Calculated properties

DFT-HSE06 predicts that cubic LuLa6Se8 [Fm-3m] has a lowest zone-centre optic mode frequency (negative when imaginary) of 65.47 1/cm.

MACE-MPA-0 (machine-learned potential) gives Zr3PtNiZnAl3 [P-6] a lowest zone-centre optic mode frequency (negative when imaginary) of 101.7 1/cm.

rVV10 gives trigonal TaSnTiSe6 [P3m1] a lowest zone-centre optic mode frequency (negative when imaginary) of 19.27 1/cm.

PET-OMat-S (machine-learned potential) gives trigonal Al4Ru2Ni4Co [P3m1] a lowest zone-centre optic mode frequency (negative when imaginary) of 73.44 1/cm.